Simulation summary

compound & space group & case & functional & remark & result & measured \\
\hline
VMo$_{3}$Ge$_{4}$Si$_{4}$ & Imm2 & +1.2% biaxial strain in the (001) plane & SevenNet-0 (machine-learned potential) & - & average volume per atom 14.5 A^3/atom & - \\
RuCoNi2Si8 & Cmmm & +2.25% biaxial strain in the (001) plane & DFT-PBE & - & longest Si bond length in the first coordination shell 3.073 Å; (001) out-of-plane strain -2.288 % & - \\
AlB5N3P3 & Cm & -2.4% biaxial strain in the (001) plane, other dimensions held & GFN1-xTB (tight binding) & doubtful & hole conductivity effective mass (directional harmonic mean) 0.504 m₀ & - \\
ordered Ta$_{0.5}$Nb$_{0.5}$MnRu$_{2}$ & R$\bar{3}$m & -2% biaxial strain in the (0001) plane & DFT-PBE & - & average volume per atom 14.5 A^3/atom & - \\
MnVN$_{2}$Br$_{2}$ & P$\bar{6}$m2 & +1.5% biaxial strain in the (0001) plane, other dimensions held & DFT (r2SCAN) & - & electronic density of states near the Fermi level (within about 0.2 eV) 0.360 states/eV per atom; spin polarisation of the electronic states near the Fermi level 81.54 %; largest atomic spin magnetic moment 4.398 μ_B & - \\
Cs & Fm-3m & - & DFT (LDA) & - & electronic density of states near the Fermi level (within about 0.2 eV) 1.244 states/eV per atom; Fermi velocity averaged over the Fermi surface 5.597 10⁵ m/s & - \\
zinc silicon nitride & P$\bar{6}$m2 & - & DFT (LDA) & - & min. optical phonon freq. at Γ (imag. as negative) -236.4 cm-1 & - \\
MgGe$_{3}$O$_{7}$ & C2 & - & MACE-MPA-0+D3(BJ) (machine-learned potential) & - & min. optical phonon freq. at Γ (imag. as negative) -122.8 cm-1 & - \\
ordered Mg$_{0.75}$Cd$_{0.25}$Ge$_{0.5}$Si$_{0.5}$N$_{2}$ & P1 & on the lattice of Mg3ZnGe2Si2N8 & DFT-PBEsol & - & hole conductivity effective mass (directional harmonic mean) 1.138 m₀ & - \\
AlBP$_{2}$ & Pm & +0.5% uniaxial strain along [001] & PBE0@PBE & - & computed E$_{gap}$ 1.99 eV & - \\
Sc$_{2}$Ru$_{3}$Pd$_{3}$C$_{2}$ & P$\bar{4}$m2 & - & PET-OMat-S (machine-learned potential) & - & G$_{VRH}$ 50.73 GPa; Young's modulus E in the Hill approximation 139.8 GPa; stiffness matrix element C11 321.1 GPa; stiffness matrix element C12 130.5 GPa; stiffness matrix element C13 130.1 GPa; stiffness matrix element C33 298.2 GPa & - \\
LiHNb$_{2}$O$_{6}$ & R3 & - & DFT-PBE & - & formation enthalpy -2.20 eV per atom & - \\
ordered PtNiGe$_{0.5}$Si$_{1.5}$ & Pm & +1.6% biaxial strain in the (001) plane, other dimensions held & revPBE & - & electronic density of states near the Fermi level (within about 0.2 eV) 0.340 states/eV per atom & - \\
ordered NiGe$_{0.5}$Si$_{0.5}$ & Pmc2$_{1}$ & - & PET-OMat-S (machine-learned potential) & - & average volume per atom 12.9 A^3/atom & - \\
defect chalcopyrite mercury gallium selenide & I$\bar{4}$ & +1.5% uniaxial strain along [001] & GW (G0W0@PBE) & - & computed lowest direct band-gap energy E$_{dir}$ 1.786 eV & unstrained HgGa2Se4 (thiogallate, I-4): smallest direct gap = 1.95 eV (300 K, optical) \\
ordered W$_{0.5}$Mo$_{0.5}$S$_{1.5}$Se$_{0.5}$ & - & freestanding sheet, +0.8% uniaxial strain in its plane, at right angles to a shortest lattice vector & DFT (LDA) & - & hole conductivity effective mass (directional harmonic mean) 2.938 m₀ & - \\
LiPb & Pmmn & - & PBE+D3(BJ) & - & electronic density of states near the Fermi level (within about 0.4 eV) 0.356 states/eV per atom & - \\
ZrSiH$_{3}$ & Cmcm & - & PET-OMat-S (machine-learned potential) & - & average volume per atom 9.7 A^3/atom & - \\
LiAgB$_{2}$Si$_{2}$ & P$\bar{3}$m1 & at 6 GPa & DFT-PBE & - & relative volume change -6.930 % & - \\
WTi$_{3}$ & R$\bar{3}$m & - & DFT (r2SCAN) & - & D$_{calc}$ 8.272 g/cc; mean nearest-neighbor separation 2.766 Å; cell parameter a 9.072 Å; lattice parameter c 2.766 Å; average of the 8 shortest interatomic distances from the Ti site 2.774 Å & - \\
YAl$_{4}$BN$_{6}$ & P3m1 & at 6 GPa & DFT (r2SCAN) & - & conduction-band effective mass 2.02 m₀ & - \\
Ru6Ge2Si & P-6 & +1% biaxial strain in the (0001) plane & DFT (LDA) & - & average volume per atom 13.9 A^3/atom & - \\
LiPb2ReO6 & Fm-3m & - & DFT-PBEsol & - & stiffness matrix element C44 55.95 GPa; Poisson's ratio (Voigt–Reuss–Hill average) 0.327; polycrystalline P-wave velocity 4.145 km/s; transverse wave speed c$_{T}$ in a polycrystalline solid 2.099 km/s; Debye temperature derived from elastic moduli 304.3 K & - \\
Rb$_{4}$TiPtBr$_{12}$ & P$\bar{3}$m1 & - & hybrid DFT (HSE06) & - & computed E$_{gap}$ 2.36 eV & - \\
ordered W$_{0.5}$Mo$_{0.5}$Se$_{2}$ & - & freestanding sheet & DFT (r2SCAN) & - & ionisation energy 5.32 eV & - \\
Pb$_{2}$SnNbO$_{6}$ & P4/mmm & - & MACE-MPA-0 (machine-learned potential) & - & average volume per atom 14.0 A^3/atom & - \\
ordered Ga$_{0.5}$Al$_{0.5}$N & P3m1 & - & RPBE & - & average volume per atom 11.7 A^3/atom & - \\
zinc-blende Si$_{0.5}$Ge$_{0.5}$ & - & - & DFT-PBEsol & - & average volume per atom 21.2 A^3/atom & - \\
tungsten ditelluride & - & freestanding sheet, +2% biaxial strain in its plane & DFT-PBEsol & - & mean nearest-neighbor separation 2.720 Å; thickness t measured between outermost atomic centres 3.566 Å; minimum first-shell distance around Te 2.720 Å; longest Te bond length in the first coordination shell 2.720 Å & - \\
MnP-type FeAs & Pnma & - & rSCAN & doubtful & electronic density of states near the Fermi level (within about 0.2 eV) 0.092 states/eV per atom & - \\
Tl$_{2}$Al$_{2}$SO$_{3}$ & R$\bar{3}$m & on the lattice of Cs2Al2SO3 & PBE0@PBE & - & computed E$_{gap}$ 3.14 eV & - \\
ordered CuIn$_{0.5}$Al$_{0.5}$Se$_{2}$ & I$\bar{4}$ & +3% uniaxial strain along [100], other dimensions held & DFT-PBEsol & - & computed E$_{gap}$ 0.16 eV & - \\